Calculated properties

| compound | symmetry | case | functional | remark | result |
|---|---|---|---|---|---|
| monoclinic Bi6S4Se2Te3 | Cm, monoclinic | - | revTPSS | doubtful: it includes the strain energy of another functional's geometry | ΔEf -0.29 eV per atom |
| tetragonal In2Pd9Sb | P4/mmm, tetragonal | neutral antisite In on the Pd sublattice (InPd) (site 4 of 4), 24-atom simulation cell | LDA | - | electronic density of states near the Fermi level (within about 0.4 eV) 0.361 states/eV per atom |
| monoclinic AlMo6Ti | C2/m, monoclinic | neutral C interstitial (C_i), 24-atom simulation cell | AM05 | - | electronic density of states near the Fermi level (within about 0.4 eV) 0.656 states/eV per atom |
| trigonal Fe2Te | P-3m1, trigonal | - | LDA | without LO-TO splitting | top zone-centre optical mode 327 cm-1 |